DFT results

Formula	Space group	Case	Theory	Distance from the O defect atom to the nearest Pt site of the perfect lattice [Å]
Al1 Pt1	P213, #198	O at a vacancy of Pt near Pt on Al's site	DFT (r2SCAN)	1.14